Simulation summary

Task: estimate the r2SCAN result for Al20 Ga3 Nb5 Sc2 in Amm2.
Answer: shear modulus 91 GPa and modulus of elasticity in tension 217 GPa